Within DFT-LDA, a (10-10) slab of trigonal Al2Ga3InN6 in P31m (4.8 Å slab) is found to have an ionisation energy of 5.93 eV.